First-principles data

[HSE12s] CaYSeS in #160 (remark: without LO-TO splitting): highest zone-center phonon = 280 cm⁻¹
[PBEsol] ZnHgTe2 in #156, -3% biaxial strain in the (11-20) plane (remark: without LO-TO splitting): highest zone-center phonon = 193 cm⁻¹
[HSE03+SOC] Ta2Nb in #139 (remark: without LO-TO splitting): highest zone-center phonon = 186 cm⁻¹
[r2SCAN] Ba2SrPbPt2O6 in #8, +1.6% biaxial strain in the (010) plane (remark: without LO-TO splitting): highest zone-center phonon = 600 cm⁻¹
[r2SCAN] NbV2C2 in R-3m (remark: without LO-TO splitting): highest zone-center phonon = 625 cm⁻¹
[PET-OMAD-S (machine-learned potential)] LaNiC2 in Amm2 (remark: without LO-TO splitting): highest zone-center phonon = 1378 cm⁻¹
[MACE-MPA-0 (machine-learned potential)] PbS2 in #140, on the lattice of PbSe2 (remark: without LO-TO splitting): highest zone-center phonon = 436 cm⁻¹
[EAM (force field)] PtAu4 in #87, +0.75% biaxial strain in the (100) plane (remark: without LO-TO splitting): highest zone-center phonon = 128 cm⁻¹
[PBEsol] PbZn3S4 in #215 (remark: without LO-TO splitting): highest zone-center phonon = 298 cm⁻¹
[SevenNet-l3i5 (machine-learned potential)] YW2Si2C in #123 (remark: without LO-TO splitting): highest zone-center phonon = 620 cm⁻¹
[r2SCAN] BaGaSiF in #129 (remark: without LO-TO splitting): highest zone-center phonon = 307 cm⁻¹
[PBEsol] Ca6S5Se in C2/m, at 2 GPa (remark: without LO-TO splitting): highest zone-center phonon = 283 cm⁻¹
[LDA] Ni2AuIn in #123 (remark: without LO-TO splitting): highest zone-center phonon = 236 cm⁻¹
[HSE06] Pb2MgSnTe4 in #160 (remark: without LO-TO splitting): highest zone-center phonon = 199 cm⁻¹
[rVV10] SrPb2O2Cl2 in C2/m (remark: without LO-TO splitting): highest zone-center phonon = 404 cm⁻¹
[PET-MAD-S 1.6 (machine-learned potential)] MgZrAg in #194 (remark: without LO-TO splitting): highest zone-center phonon = 265 cm⁻¹
[rVV10] YHBr2 in #194, -2.4% biaxial strain in the (0001) plane (remark: without LO-TO splitting): highest zone-center phonon = 1200 cm⁻¹
[HISS] MgPd5 in #65, at 4.5 GPa (remark: without LO-TO splitting): highest zone-center phonon = 266 cm⁻¹
[r2SCAN] Bi4O7 in P-1, -1.5% biaxial strain in the (100) plane (remark: without LO-TO splitting): highest zone-center phonon = 666 cm⁻¹
[r2SCAN] In3GaP3As in R3m (remark: without LO-TO splitting): highest zone-center phonon = 358 cm⁻¹
[HSE03] Ta5Pd in #65 (remark: without LO-TO splitting): highest zone-center phonon = 182 cm⁻¹
[PET-OMAD-S (machine-learned potential)] Ba2BiI in #166 (remark: without LO-TO splitting): highest zone-center phonon = 95 cm⁻¹
[GAM] Ga5AlP2As4 in #146 (remark: without LO-TO splitting): highest zone-center phonon = 377 cm⁻¹
[MACE-MPA-0 (machine-learned potential)] Fe3PbSn2 in P6/mmm (remark: not the ground state; without LO-TO splitting): highest zone-center phonon = 205 cm⁻¹